HISS predicts that a Si dangling bond (backed by two Si and one Ge, a centre of the Pb family) near the interface of SiO2 on strained Si0.75Ge0.25(001), lattice-matched in-plane to Si (0.9 Å into the Si0.75Ge0.25 from interface 1, total charge 0, reaction: Si-H + H2O → Si-OH + H2) (remark: one path at one site in one model; an end point may not be fully relaxed; not checked against measurements) has an energy of the activated complex (ref. charge-neutral passivated site alone and free H2O) of 1.77 eV and a FS energy vs. lone neutral passivated center and H2O(g) of -0.21 eV.

RPBE gives Si dangling bond (Ge, O, Si back bonds) near the interface in HfO2/SiO2/Si0.75Ge0.25(001) strained to match Si (0.6 Å into the Si0.75Ge0.25 from interface 1, the upper (001) face of Si0.75Ge0.25 against SiO2, total charge 0, reaction: Si-F + H2O → Si-OH + HF) (remark: one path at one site in one model; more than one step, with one saddle converged; not checked against measurements) an energy of the activated complex (ref. charge-neutral passivated site alone and free H2O) of 2.21 eV.

r2SCAN+rVV10 gives a trivalent carbon defect bonded to three silicon atoms near the interface of SiO2 on the polar faces of 4H-SiC (0.8 Å into the 4H-SiC from interface 2, the C face, (000-1), of 4H-SiC against SiO2, total charge 0, reaction: C-F + H2O → C-OH + HF) (remark: one path at one site in one model; an end point may not be fully relaxed; not checked against measurements) an energy of the activated complex (ref. charge-neutral passivated site alone and free H2O) of 3.35 eV and a FS energy vs. lone neutral passivated center and H2O(g) of -0.46 eV.

r2SCAN+rVV10 gives a Ga dangling bond (backed by three N) near the interface of SiO2 on the polar faces of GaN (0.7 Å into the GaN from interface 1, the Ga face, (0001), of GaN against SiO2, total charge 0, reaction: Ga-H + H2O → Ga-OH + H2) (remark: one path at one site in one model; an end point may not be fully relaxed; more than one step, with one saddle converged; not checked against measurements) an energy of the activated complex (ref. charge-neutral passivated site alone and free H2O) of 0.62 eV.